Simulation summary

When monoclinic Na2H(BH4) (Pc) is calculated with r2SCAN, the tensile modulus is 15 GPa.